DFT results

crystal; symmetry; system; measured; functional; remark; net magnetic moment μ [μ_B/atom]
Co₃SmB₂; #191; -; saturation moment per atom = 0.02 μB; MVS; doubtful; 0.71
Al₅Mn₂La; #139; -; -; r²SCAN; -; 0.00
GaPd₂Mn; #225; -; -; LDA; -; 0.97
Fe4PdMn4; I4/mmm; -; -; mBEEF; -; 3.06
Mn5FePt2Ni8; P-1; -; -; MS0; -; 1.67
UBi; Pm-3m; -; -; r²SCAN; -; 1.54
CrZrSi₄C₆; #25; -; -; r²SCAN; -; 0.15
VO₂; #60; -; -; LDA; -; 0.33
D019 Co₃W; -; -0.8% biaxial strain in the (10-10) plane; -; GGA-PBEsol; -; 0.18
Ni₂Co; #12; -3% uniaxial strain along [010]; -; r²SCAN; -; 1.06
Mg2Fe3Ga; R-3m; -; -; optB88-vdW+SOC; -; 1.02
RuCo₃Rh₈Mo₄; #8; -; -; r²SCAN+rVV10; -; 0.27
MnCaSb₂; #129; -1.5% biaxial strain in the (001) plane; -; AM05; -; 0.00
Ga₂Fe₂O₅; #164; spins alternating (11-20) planes; -; HSE06; -; 0.00
Pt₂PuSi₂; #129; +1.5% biaxial strain in the (001) plane, other dimensions held; -; GGA-PBEsol; not the ground state; 1.07
SnNiLa₂O₆; #123; at 6 GPa; -; HSEsol; -; 0.20
Co₆WTa; #25; -; -; r²SCAN; -; 0.45
Ag₃Ti; #139; -; -; GGA-PBEsol; -; 0.13
Re₃TaSe₆Te₂; #187; -; -; LDA; -; 0.00
ZnAuNi₂; #123; -; -; GGA-PBEsol; -; 0.12
NpAsS; #129; -; -; LDA; -; 1.19
Cr₄YCa₃O₁₂; #6; -; -; PBE+U; -; 0.45
CoKBr₃; #194; spins ferromagnetic; -; r²SCAN+rVV10; -; 0.60
V2ReS4Se2; P3m1; -; -; rVV10; -; 0.18